First-principles data

Calculations on antipolar orthorhombic (Pbca) ZrO2 with Y on 12.5% of the cation sites and W on 6.25% of the cation sites (stress-free, one quasi-random Zr26Y4W2O64 cell) with r²SCAN+rVV10 yield an average Bader charge of Y of 2.25 e, an average Bader charge of Zr of 2.69 e, an average Bader charge of W of 3.13 e and an average Bader charge of O of -1.33 e.